First-principles data

compound & space group & case & method & remark & result \\
\hline
TaNb$_2$TiC$_4$ & #10 & +3% uniaxial strain along [100] & r2SCAN & - & density of states within about 0.2 eV of the Fermi energy 0.337 states/eV per atom; E(ε) − E(0) 14.61 meV per atom; uniaxial tensile stress (negative in compression) 14.21 GPa \\
hexagonal Li$_3$P & #194 & +1% biaxial strain in the (11-20) plane, other dimensions held & PBE & - & E(ε) − E(0) 0.905 meV per atom; ⟨σ$_∥$⟩ (tension positive) 1.001 GPa \\
HgPb$_3$Te$_4$ & #160 & - & r²SCAN+rVV10 & doubtful & effective mass of electrons 0.14 m_0 \\
Fe2CoNi & P4/mmm & - & revTPSS & doubtful & mean Fermi velocity ⟨v$_F$⟩ 2.552 10⁵ m/s \\